Formula	Symmetry	System	Theory	Remark	Result
ruthenium monosilicide (RuSi)	Pm-3m	shear plane (110), shear direction [001], constant isotropic confining pressure 8 GPa, all other stresses relaxed, stress and strain zeroed after pressurization	r2SCAN	-	strain enthalpy ΔH at shear strain γ = 1.4% 0.7 meV per atom; strain enthalpy ΔH at shear strain γ = 3.5% 4.3 meV per atom; strain enthalpy ΔH at shear strain γ = 7% 18.6 meV per atom; strain enthalpy ΔH at shear strain γ = 10.5% 43.3 meV per atom
aluminum arsenide (AlAs)	F-43m	(111)[11-2] shear superimposed on a constant hydrostatic tensile stress of 2 GPa, other stress components relaxed, stress and strain relative to the hydrostatic state	r2SCAN	-	strain enthalpy ΔH at shear strain γ = 1.4% 0.5 meV per atom; strain enthalpy ΔH at shear strain γ = 3.5% 3.2 meV per atom; strain enthalpy ΔH at shear strain γ = 7% 12.2 meV per atom; strain enthalpy ΔH at shear strain γ = 10.5% 26.5 meV per atom; strain enthalpy ΔH at shear strain γ = 14% 45.4 meV per atom; strain enthalpy ΔH at shear strain γ = 17.5% 68.3 meV per atom
niobium trialuminide (NbAl3)	I4/mmm	D0₂₂ type, tensile loading along [100] superimposed on 2 GPa hydrostatic tension held fixed, remaining stresses relaxed, stress and strain referred to the hydrostatically stretched state	r2SCAN	past the first instability in r2SCAN	enthalpy change ΔH at a tensile strain of 15% 199.9 meV per atom; enthalpy change ΔH at a tensile strain of 15.7% 215.8 meV per atom; enthalpy change ΔH at a tensile strain of 16.2% 227.9 meV per atom; enthalpy change ΔH at a tensile strain of 16.9% 241.7 meV per atom; enthalpy change ΔH at a tensile strain of 17.5% 254.2 meV per atom